1. aqueous cleavage of the Si-H bond of Si-H at a corner of a ten-atom cage cut from silicon and capped with H, as on a (111) face (a cluster model of silicon) by HF2⁻, with 3 extra explicit water molecules and 1 M etchant, via an associative route: ωB97M-V/SMD//B3LYP-D4 (remark: this method missed its lab check) Gibbs free energy of the reactant complex relative to the separated reactants at 25 °C 28.8 kJ/mol, free energy of TS1 with respect to the isolated reactants at 25 °C (Si–F formation with 2 H transfers) 71.8 kJ/mol, ΔG(separated reactants → intermediate adduct) at 25 °C 61.4 kJ/mol, ΔG(separated reactants → TS2) for Si–H bond cleavage with transfer of H at 25 °C 123.5 kJ/mol, Gibbs free energy change from the separated reactants to the product complex at 25 °C -3.2 kJ/mol
2. the aqueous cleavage of the Si-O bond of Si(OH)F2-OSiH3 (a cluster model of SiO2) by HCl, 3 further explicit waters, etchant at 1 mol/L, its parts already together, associative path: LC-ωPBE-D3(BJ)/SMD//B3LYP-D4 (remark: this method missed its lab check) Gibbs free energy of the reactant complex relative to the separated reactants at 25 °C 18.3 kJ/mol, free energy of the Si–Cl bond-forming transition state TS1 relative to the isolated reactants at 25 °C 51.6 kJ/mol, ΔG(separated reactants → intermediate adduct) at 25 °C 46.5 kJ/mol, Gibbs free energy of TS2 (Si–O bond cleavage with H transfer) relative to the separated reactants at 25 °C 84.9 kJ/mol, Gibbs free energy change from the separated reactants to the product complex at 25 °C 55.1 kJ/mol
3. neutral aqueous hydrolysis of Sn(OH)3–OSn(OH)3 (a cluster mimicking SnO2) at the Sn–O bond, 1 further explicit water, in pure water, hydrolysis: ωB97M-V/SMD//B3LYP-D4 (remark: this method missed its lab check; includes the metal's uptake of water; the metal may hold too few waters; forms with a further bridge, which can be much lower, were left out) Gibbs free energy of the reactant complex relative to the separated reactants at 25 °C -34.3 kJ/mol, relative Gibbs free energy of the Sn–O cleavage TS at 25 °C (separated reactants = 0) -2.4 kJ/mol, Gibbs free energy change from the separated reactants to the product complex at 25 °C -3.1 kJ/mol
4. HF2⁻ attack on a Si(OSiH3)(OH)2-OSiH3 cluster representing SiO2 with Si–O bond rupture in aqueous medium, with 3 extra explicit water molecules and 1 M etchant, via an associative route: PBE0-D3(BJ)/SMD//B3LYP-D4 (remark: this method missed its lab check) Gibbs free energy of the reactant complex relative to the separated reactants at 25 °C 11.2 kJ/mol, Gibbs free energy difference ΔG at 25 °C of transition state 1 (Si-F formation accompanied by H transfer) with respect to the sum of the isolated reactants 51.8 kJ/mol, Gibbs energy change from the separated reactants to the first intermediate (adduct) at 25 °C 37.2 kJ/mol, ΔG of the second intermediate vs. separated reactants (adduct, 25 °C) 43.8 kJ/mol, G_rel of the 3rd TS (Si-O bond-breaking step, T = 25 °C, zero at isolated reactants) 46.9 kJ/mol, Gibbs free energy change from the separated reactants to the product complex at 25 °C 15.4 kJ/mol
5. the aqueous cleavage of the Sn-O bond of Sn(CH3)(OH)2-OSn(OH)2CH3 (a cluster model of a tin-oxo resist) by acetic acid, 3 further explicit waters, etchant at 1 mol/L, a path on which the metal first binds the new group: PBE0-D3(BJ)/SMD//B3LYP-D4 (remark: this method missed its lab check; includes the metal's uptake of water; the metal may hold too few waters; forms with a further bridge, which can be much lower, were left out) Gibbs free energy of the reactant complex relative to the separated reactants at 25 °C -8.1 kJ/mol, Gibbs energy with respect to the infinitely separated reactants of the intermediate with the bond intact and a new group other than water coordinated to the metal at 25 °C -23.5 kJ/mol, Gibbs free energy change from the separated reactants to the product complex at 25 °C -9.4 kJ/mol
6. the aqueous cleavage of the Sc-O bond of ScF2(H2O)-OSc(OH)2(H2O) (a cluster model of Sc2O3) by acid hydrolysis with H3O⁺, 3 further explicit waters, etchant at 1 mol/L, hydrolysis: PBE0-D3(BJ)/SMD//B3LYP-D4 (remark: this method missed its lab check; includes the metal's uptake of water; the metal may hold too few waters; forms with a further bridge, which can be much lower, were left out) Gibbs free energy of the reactant complex relative to the separated reactants at 25 °C -86.9 kJ/mol, relative Gibbs free energy of the Sc–O cleavage TS at 25 °C (separated reactants = 0) -42.3 kJ/mol, Gibbs free energy change from the separated reactants to the product complex at 25 °C -77.9 kJ/mol
7. Si-C bond breaking by HF2⁻ in the water-solvated Si(OSiH3)2(OH)-CH3 cluster model of a low-permittivity organosilicate, with 3 extra explicit water molecules and 1 M etchant, via an associative route: PBE0-D3(BJ)/SMD//B3LYP-D4 (remark: this method missed its lab check) Gibbs free energy of the reactant complex relative to the separated reactants at 25 °C 23.4 kJ/mol, Gibbs free energy difference ΔG at 25 °C of transition state 1 (Si-F formation accompanied by H transfer) with respect to the sum of the isolated reactants 89.0 kJ/mol, ΔG(separated reactants → intermediate adduct) at 25 °C 60.8 kJ/mol, Gibbs free energy of TS2 (Si–C bond cleavage with H transfer) relative to the separated reactants at 25 °C 164.8 kJ/mol, Gibbs free energy change from the separated reactants to the product complex at 25 °C -67.5 kJ/mol
8. H2SO4-assisted hydrolysis of the B-O bond in B(OH)2-OSi(OH)3 (a borosilicate glass cluster model) in aqueous solution, 1 M pre-complexed etchant, +3 explicit H2O, associative route: r²SCAN-D4/SMD//B3LYP-D4 (remark: this method missed its lab check) Gibbs free energy of the reactant complex relative to the separated reactants at 25 °C 15.2 kJ/mol, free energy of the B–O bond-forming transition state TS1 relative to the isolated reactants at 25 °C 43.3 kJ/mol, Gibbs energy change from the separated reactants to the first intermediate (adduct) at 25 °C 23.0 kJ/mol, ΔG of the second intermediate vs. separated reactants (adduct, 25 °C) 43.6 kJ/mol, G_rel of the 3rd TS (B-O bond-breaking step, T = 25 °C, zero at isolated reactants) 48.2 kJ/mol, Gibbs free energy change from the separated reactants to the product complex at 25 °C 10.2 kJ/mol
9. water-induced Si–C bond rupture facilitated by aqueous NH3 in the organosilicate low-k model compound Si(OH)3-CH3, with 3 extra explicit water molecules and 1 M etchant, via an associative route: r²SCAN-D4/SMD//B3LYP-D4 (remark: this method missed its lab check) Gibbs free energy of the reactant complex relative to the separated reactants at 25 °C 6.1 kJ/mol, Gibbs free energy difference ΔG at 25 °C of transition state 1 (Si-O formation accompanied by H transfer) with respect to the sum of the isolated reactants 57.0 kJ/mol, ΔG(separated reactants → intermediate adduct) at 25 °C 59.6 kJ/mol, Gibbs free energy of TS2 (Si–C bond cleavage with H transfer) relative to the separated reactants at 25 °C 152.6 kJ/mol, Gibbs free energy change from the separated reactants to the product complex at 25 °C -83.6 kJ/mol
10. aqueous cleavage of the Sb-O bond of Sb(OH)2-OSb(OH)2 (a cluster model of the native oxide of a III-V compound of Sb) by water, 3 additional explicit water molecules, pure water, associative mechanism: PBE0-D3(BJ)/SMD//B3LYP-D4 (remark: this method missed its lab check) Gibbs free energy of the reactant complex relative to the separated reactants at 25 °C 9.3 kJ/mol, free energy of the Sb–O bond-forming transition state TS1 relative to the isolated reactants at 25 °C 17.1 kJ/mol, Gibbs energy change from the separated reactants to the first intermediate (adduct) at 25 °C 12.2 kJ/mol, ΔG of the second intermediate vs. separated reactants (adduct, 25 °C) 59.6 kJ/mol, Gibbs energy ΔG of transition state 3 (involving 2 hydrogen transfers) at 25 °C referenced to the reactants at infinite separation 62.6 kJ/mol, G(INT3, adduct) − G(separated reactants) at 25 °C 20.3 kJ/mol
11. aqueous cleavage of the Si-O bond of Si(CH2Cl)(OH)2-OSiH3 (a cluster model of a low-k film or a silane's monolayer) by water (helped by H3PO4), with 3 extra explicit water molecules and 1 M etchant, via an associative route: ωB97M-V/SMD//B3LYP-D4 (remark: this method missed its lab check) Gibbs free energy of the reactant complex relative to the separated reactants at 25 °C 16.6 kJ/mol, ΔG(separated reactants → intermediate adduct) at 25 °C 90.8 kJ/mol, Gibbs free energy change from the separated reactants to the product complex at 25 °C 34.9 kJ/mol
12. Si-O bond breaking by OH⁻ in the water-solvated Si(CH3)2F-OSiH3 cluster model of a low-permittivity organosilicate, with 3 extra explicit water molecules and 1 M etchant, via an associative route: PBE0-D3(BJ)/SMD//B3LYP-D4 (remark: this method missed its lab check) Gibbs free energy of the reactant complex relative to the separated reactants at 25 °C 38.4 kJ/mol, free energy of the Si–O bond-forming transition state TS1 relative to the isolated reactants at 25 °C 54.2 kJ/mol, ΔG(separated reactants → intermediate adduct) at 25 °C 30.4 kJ/mol, Gibbs energy of the Si–O cleavage transition state (TS2) at 25 °C measured from the reactants at infinite separation 36.4 kJ/mol, Gibbs free energy change from the separated reactants to the product complex at 25 °C -5.7 kJ/mol
13. silicon–oxygen bond rupture in a cluster model of P2O5–SiO2 glass, Si(OH)3-OPO(OH)2, on reaction with the OH⁻ anion in aqueous media, with 3 extra explicit water molecules and 1 M etchant, via an associative route: r²SCAN-D4/SMD//B3LYP-D4 (remark: this method missed its lab check) Gibbs free energy of the reactant complex relative to the separated reactants at 25 °C -99.2 kJ/mol, Gibbs free energy difference ΔG at 25 °C of transition state 1 (Si-O formation accompanied by H transfer) with respect to the sum of the isolated reactants -54.9 kJ/mol, ΔG(separated reactants → intermediate adduct) at 25 °C -57.1 kJ/mol, Gibbs energy of the Si–O cleavage transition state (TS2) at 25 °C measured from the reactants at infinite separation -52.7 kJ/mol, Gibbs free energy change from the separated reactants to the product complex at 25 °C -92.5 kJ/mol
14. HF-aided reaction of Si(OH)3-N(SiH3)2 (SiN cluster model) with liquid water to break the Si-N bond, with 3 extra explicit water molecules and 1 M etchant, via an associative route: PBE0-D3(BJ)/SMD//B3LYP-D4 (remark: this method missed its lab check) Gibbs free energy of the reactant complex relative to the separated reactants at 25 °C 16.4 kJ/mol, free energy of the Si–O bond-forming transition state TS1 relative to the isolated reactants at 25 °C 84.8 kJ/mol, ΔG(separated reactants → intermediate adduct) at 25 °C 61.4 kJ/mol, Gibbs free energy change from the separated reactants to the product complex at 25 °C -3.8 kJ/mol
15. the aqueous cleavage of the Si-C bond of Si(CH2SiH3)(OH)2-CH2SiH3 (a cluster model of SiC or SiCO) by HF2⁻, 3 further explicit waters, etchant at 1 mol/L, associative path: ωB97M-V/C-PCM//B3LYP-D4 (remark: this method missed its lab check) Gibbs free energy of the reactant complex relative to the separated reactants at 25 °C 13.6 kJ/mol, free energy of the Si–F bond-forming transition state TS1 relative to the isolated reactants at 25 °C 71.4 kJ/mol, ΔG(separated reactants → intermediate adduct) at 25 °C 50.5 kJ/mol, ΔG(TS2) vs. separated reactants (Si–C scission, 3 H transfers, 25 °C) 145.6 kJ/mol, Gibbs free energy change from the separated reactants to the product complex at 25 °C -81.2 kJ/mol
16. the aqueous cleavage of the Si-N bond of Si(OSiH3)3-NHSiH3 (a cluster model of silicon oxynitride) by F⁻, 3 further explicit waters, etchant at 1 mol/L, associative path: ωB97M-V/C-PCM//B3LYP-D4 (remark: this method missed its lab check) Gibbs free energy of the reactant complex relative to the separated reactants at 25 °C 33.9 kJ/mol, Gibbs free energy difference ΔG at 25 °C of transition state 1 (Si-O formation accompanied by H transfer) with respect to the sum of the isolated reactants 74.0 kJ/mol, Gibbs energy change from the separated reactants to the first intermediate (adduct) at 25 °C 54.8 kJ/mol, free energy at 25 °C of the second activated complex (2 hydrogen transfers) relative to the sum of the individual reactant free energies 82.6 kJ/mol, ΔG of the second intermediate vs. separated reactants (adduct, 25 °C) 32.1 kJ/mol, ΔG(TS3, Si–F formation) vs. separated reactants at 25 °C 71.9 kJ/mol
17. the aqueous cleavage of the Si-O bond of Si(OH)3-OSi(OH)3 (a cluster model of SiO2) by OH⁻, no further explicit waters, etchant at 1 mol/L, associative path: r²SCAN-D4/SMD//B3LYP-D4 (remark: this method missed its lab check; with so few waters the separated reactants lie too high, so the etchant seems too reactive) Gibbs free energy of the reactant complex relative to the separated reactants at 25 °C -75.9 kJ/mol, Gibbs free energy difference ΔG at 25 °C of transition state 1 (Si-O formation accompanied by H transfer) with respect to the sum of the isolated reactants -38.3 kJ/mol, ΔG(separated reactants → intermediate adduct) at 25 °C -56.7 kJ/mol, Gibbs energy of the Si–O cleavage transition state (TS2) at 25 °C measured from the reactants at infinite separation -35.5 kJ/mol, Gibbs free energy change from the separated reactants to the product complex at 25 °C -65.7 kJ/mol
18. Si nitride Si-N scission by HF (Si(OH)2F-NHSiH3 cluster, aqueous phase), with 3 extra explicit water molecules and 1 M etchant, via an associative route: DLPNO-CCSD(T)/CBS//B3LYP-D4 plus ωB97M-V/SMD solvation (remark: this method missed its lab check) Gibbs free energy of the reactant complex relative to the separated reactants at 25 °C 24.3 kJ/mol, free energy of TS1 with respect to the isolated reactants at 25 °C (Si–F formation with 2 H transfers) 51.9 kJ/mol, Gibbs energy change from the separated reactants to the first intermediate (adduct) at 25 °C 24.8 kJ/mol, free energy of the hydrogen-transfer transition state TS2 with respect to the isolated reactants at 25 °C 28.9 kJ/mol, ΔG of the second intermediate vs. separated reactants (adduct, 25 °C) -16.3 kJ/mol, G_rel of the 3rd TS (Si-N bond-breaking step, T = 25 °C, zero at isolated reactants) -6.8 kJ/mol
19. the aqueous cleavage of the Si-Cl bond of Si(OSiH3)(OH)2-Cl (a cluster model of SiO2 with leftover Cl) by water, 3 further explicit waters, in pure water, direct path with no adduct: LC-ωPBE-D3(BJ)/SMD//B3LYP-D4 (remark: this method missed its lab check) Gibbs free energy of the reactant complex relative to the separated reactants at 25 °C 8.1 kJ/mol, Gibbs energy of activation Δ‡G at 25 °C referenced to the separated reactants (Si–O bond making, Si–Cl bond breaking, hydrogen transfer) 44.2 kJ/mol, Gibbs free energy change from the separated reactants to the product complex at 25 °C -16.0 kJ/mol
20. aqueous cleavage of the Si-O bond of Si(OH)2-O in the ring Si(OH)2O(SiH2O)3 (a cluster model of SiO2) by acid hydrolysis with H3O⁺, with 3 extra explicit water molecules and 1 M etchant, via an associative route: r²SCAN-D4/SMD//B3LYP-D4 (remark: this method missed its lab check; probably too high, as the hydronium must stay beside the bond) Gibbs free energy of the reactant complex relative to the separated reactants at 25 °C 33.8 kJ/mol, Gibbs energy change from the separated reactants to the first intermediate (adduct) at 25 °C 83.0 kJ/mol, ΔG of the second intermediate vs. separated reactants (adduct, 25 °C) 87.8 kJ/mol, ΔG‡ for Si-O cleavage with H transfer via TS3 measured from the separated reactants at 25 °C 84.6 kJ/mol, Gibbs free energy change from the separated reactants to the product complex at 25 °C 50.2 kJ/mol
21. the aqueous cleavage of the Y-O bond of Y(OH)2(H2O)-OY(OH)2(H2O) (a cluster model of Y2O3) by HCl, 3 further explicit waters, etchant at 1 mol/L, its parts already together, a path on which the metal first binds the new group: r²SCAN-D4/SMD//B3LYP-D4 (remark: this method missed its lab check; includes the metal's uptake of water; the metal may hold too few waters; forms with a further bridge, which can be much lower, were left out) Gibbs free energy of the reactant complex relative to the separated reactants at 25 °C -129.8 kJ/mol, free energy of the Y–Cl bond-forming transition state TS1 relative to the isolated reactants at 25 °C -108.4 kJ/mol, Gibbs energy with respect to the infinitely separated reactants of the intermediate with the bond intact and a new group other than water coordinated to the metal at 25 °C -123.6 kJ/mol, Gibbs energy of the Y–O cleavage transition state (TS2) at 25 °C measured from the reactants at infinite separation -81.5 kJ/mol, Gibbs free energy change from the separated reactants to the product complex at 25 °C -88.9 kJ/mol
22. the aqueous cleavage of the Si-N bond of Si(NH2)3-NHCH3 (a cluster model of SiCN) by OH⁻, 3 further explicit waters, etchant at 1 mol/L, associative path: r²SCAN-D4/SMD//B3LYP-D4 (remark: this method missed its lab check) Gibbs free energy of the reactant complex relative to the separated reactants at 25 °C 18.9 kJ/mol, free energy of the Si–O bond-forming transition state TS1 relative to the isolated reactants at 25 °C 70.4 kJ/mol, Gibbs energy change from the separated reactants to the first intermediate (adduct) at 25 °C 36.7 kJ/mol, ΔG of the second intermediate vs. separated reactants (adduct, 25 °C) 19.6 kJ/mol, Gibbs free energy change from the separated reactants to the product complex at 25 °C -35.5 kJ/mol
23. the aqueous cleavage of the Zr-O bond of Zr(OH)3-OZr(OH)3 (a cluster model of ZrO2) by F⁻, 3 further explicit waters, etchant at 1 mol/L, a path on which the metal first binds the new group: LC-ωPBE-D3(BJ)/SMD//B3LYP-D4 (remark: this method missed its lab check; includes the metal's uptake of water; the metal may hold too few waters; forms with a further bridge, which can be much lower, were left out) Gibbs free energy of the reactant complex relative to the separated reactants at 25 °C -24.6 kJ/mol, free energy of the Zr–F bond-forming transition state TS1 relative to the isolated reactants at 25 °C 4.7 kJ/mol, Gibbs energy with respect to the infinitely separated reactants of the intermediate with the bond intact and a new group other than water coordinated to the metal at 25 °C -72.8 kJ/mol, Gibbs energy of the Zr–O cleavage transition state (TS2) at 25 °C measured from the reactants at infinite separation -22.2 kJ/mol, Gibbs free energy change from the separated reactants to the product complex at 25 °C -50.6 kJ/mol
24. the aqueous cleavage of the Si-C bond of Si(OH)3-CH2CH2SiH3 (a cluster model of SiC or SiCO) by HF2⁻, 3 further explicit waters, etchant at 1 mol/L, direct path with no adduct: ωB97M-V/C-PCM//B3LYP-D4 (remark: this method missed its lab check) Gibbs free energy of the reactant complex relative to the separated reactants at 25 °C 7.4 kJ/mol, Gibbs energy of the transition state relative to the separated reactants (Si-F forms, Si-C breaks and H transfer, 25 °C) 165.2 kJ/mol, Gibbs free energy change from the separated reactants to the product complex at 25 °C -93.7 kJ/mol
25. aqueous cleavage of the Si-O bond of Si(C3H7)(OH)2-OSiH3 (a cluster model of a low-k film or a silane's monolayer) by water, 3 additional explicit water molecules, pure water, associative mechanism: ωB97M-V/C-PCM//B3LYP-D4 (remark: this method missed its lab check) Gibbs free energy of the reactant complex relative to the separated reactants at 25 °C 13.5 kJ/mol, ΔG(separated reactants → intermediate adduct) at 25 °C 115.3 kJ/mol, G_rel of the second TS (Si–O bond rupture with 2 H transfers, 25 °C, isolated reactants = 0) 127.9 kJ/mol, Gibbs free energy change from the separated reactants to the product complex at 25 °C 26.4 kJ/mol
26. the aqueous cleavage of the Si-O bond of Si(OSiH3)2(OH)-OSiH3 (a cluster model of SiO2) by acid hydrolysis with H3O⁺, 3 further explicit waters, etchant at 1 mol/L, associative path: LC-ωPBE-D3(BJ)/SMD//B3LYP-D4 (remark: this method missed its lab check; probably too high, as the hydronium must stay beside the bond) Gibbs free energy of the reactant complex relative to the separated reactants at 25 °C 36.0 kJ/mol, free energy of the Si–O bond-forming transition state TS1 relative to the isolated reactants at 25 °C 90.6 kJ/mol, Gibbs energy change from the separated reactants to the first intermediate (adduct) at 25 °C 86.5 kJ/mol, ΔG‡ for Si-O cleavage with H transfer via TS3 measured from the separated reactants at 25 °C 86.4 kJ/mol, Gibbs free energy change from the separated reactants to the product complex at 25 °C 53.1 kJ/mol
27. aqueous cleavage of the Si-O bond of Si(OH)3-OAl(OH)3⁻ (a cluster model of a silicate of Al) by HF, with 3 extra explicit water molecules and 1 M etchant, via an associative route: ωB97M-V/SMD//B3LYP-D4 (remark: this method missed its lab check; includes the metal's uptake of water; the metal may hold too few waters; forms with a further bridge, which can be much lower, were left out) Gibbs free energy of the reactant complex relative to the separated reactants at 25 °C -2.6 kJ/mol, free energy of the Si–F bond-forming transition state TS1 relative to the isolated reactants at 25 °C 43.0 kJ/mol, Gibbs energy change from the separated reactants to the first intermediate (adduct) at 25 °C 37.1 kJ/mol, free energy at 25 °C of the second activated complex (2 hydrogen transfers) relative to the sum of the individual reactant free energies 60.1 kJ/mol, ΔG of the second intermediate vs. separated reactants (adduct, 25 °C) 17.2 kJ/mol, G_rel of the 3rd TS (Si-O bond-breaking step, T = 25 °C, zero at isolated reactants) 21.9 kJ/mol
28. wet-etch step in which HF2⁻(aq) cleaves the Zn-O bond of Zn(OH)(H2O)2-OSn(OH)3 (a cluster standing in for IGZO, ITO or another oxide of In, Ga, Zn or Sn), microsolvated by 3 extra waters, 1 mol/L etchant, metal binds the entering ligand first: ωB97M-V/C-PCM//B3LYP-D4 (remark: this method missed its lab check; includes the metal's uptake of water; the metal may hold too few waters; forms with a further bridge, which can be much lower, were left out) Gibbs free energy of the reactant complex relative to the separated reactants at 25 °C -98.2 kJ/mol, free energy of the Zn–F bond-forming transition state TS1 relative to the isolated reactants at 25 °C -93.6 kJ/mol, G(first intermediate) − G(separated reactants) at 25 °C (intermediate with the bond intact and a new non-water group on the metal) -132.0 kJ/mol, Gibbs free energy change ΔG on going from the separated reactants to the second TS (Zn–F bond formation) at 25 °C -115.0 kJ/mol, relative free energy of the bond-intact second intermediate bearing a new non-aqua ligand on the metal (25 °C, sum of isolated reactants set to zero) -132.7 kJ/mol, G_rel of the 3rd TS (Zn-O bond-breaking step, T = 25 °C, zero at isolated reactants) -94.4 kJ/mol
29. the aqueous cleavage of the In-Sb bond of InCl2(H2O)-SbH2 (a cluster model of InSb) by HCl, 3 further explicit waters, etchant at 1 mol/L, its parts already together, a path on which the metal first binds the new group: ωB97M-V/SMD//B3LYP-D4 (remark: this method missed its lab check; includes the metal's uptake of water; the metal may hold too few waters) Gibbs free energy of the reactant complex relative to the separated reactants at 25 °C 10.0 kJ/mol, free energy of the In–Cl bond-forming transition state TS1 relative to the isolated reactants at 25 °C 27.3 kJ/mol, G(first intermediate) − G(separated reactants) at 25 °C (intermediate with the bond intact and a new non-water group on the metal) -10.9 kJ/mol, free energy at 25 °C of the second activated complex (2 hydrogen transfers) relative to the sum of the individual reactant free energies 68.7 kJ/mol, relative free energy of the bond-intact second intermediate bearing a new non-aqua ligand on the metal (25 °C, sum of isolated reactants set to zero) 11.4 kJ/mol, Gibbs free energy change from the separated reactants to the product complex at 25 °C -4.9 kJ/mol
30. ZrF3-NHZr(OH)3 + HF reaction in water (Zr–N cleavage, cluster model of an oxidized Zr nitride surface), microsolvated by 3 extra waters, 1 mol/L etchant, metal binds the entering ligand first: LC-ωPBE-D3(BJ)/SMD//B3LYP-D4 (remark: this method missed its lab check; includes the metal's uptake of water; the metal may hold too few waters; forms with a further bridge, which can be much lower, were left out) Gibbs free energy of the reactant complex relative to the separated reactants at 25 °C -158.0 kJ/mol, free energy of the Zr–F bond-forming transition state TS1 relative to the isolated reactants at 25 °C -127.4 kJ/mol, Gibbs energy with respect to the infinitely separated reactants of the intermediate with the bond intact and a new group other than water coordinated to the metal at 25 °C -214.8 kJ/mol, Gibbs energy of the Zr–N cleavage transition state (TS2) at 25 °C measured from the reactants at infinite separation -150.5 kJ/mol, Gibbs free energy change from the separated reactants to the product complex at 25 °C -249.0 kJ/mol
31. HF-aided reaction of Si(NH2)2F-NHSiH3 (SiN cluster model) with liquid water to break the Si-N bond, with 3 extra explicit water molecules and 1 M etchant, via an associative route: ωB97M-V/C-PCM//B3LYP-D4 (remark: this method missed its lab check) Gibbs free energy of the reactant complex relative to the separated reactants at 25 °C 22.7 kJ/mol, free energy of the Si–O bond-forming transition state TS1 relative to the isolated reactants at 25 °C 37.4 kJ/mol, Gibbs energy change from the separated reactants to the first intermediate (adduct) at 25 °C 5.4 kJ/mol, free energy at 25 °C of the second activated complex (3 hydrogen transfers) relative to the sum of the individual reactant free energies 42.0 kJ/mol, ΔG of the second intermediate vs. separated reactants (adduct, 25 °C) -18.3 kJ/mol, Gibbs energy ΔG of transition state 3 (involving 2 hydrogen transfers) at 25 °C referenced to the reactants at infinite separation -0.1 kJ/mol
32. aqueous cleavage of the Si-O bond of Si(OCH3)2(CH2OC(O)(C(CH3)(=CH2)))-OCH3 by OH⁻, with 3 extra explicit water molecules and 1 M etchant, via an associative route: r²SCAN-D4/SMD//B3LYP-D4 (remark: this method missed its lab check) Gibbs free energy of the reactant complex relative to the separated reactants at 25 °C 27.9 kJ/mol, free energy of the Si–O bond-forming transition state TS1 relative to the isolated reactants at 25 °C 51.7 kJ/mol, ΔG(separated reactants → intermediate adduct) at 25 °C 5.7 kJ/mol, G_rel of the second TS (Si–O bond rupture with 2 H transfers, 25 °C, isolated reactants = 0) 29.8 kJ/mol, Gibbs free energy change from the separated reactants to the product complex at 25 °C -26.2 kJ/mol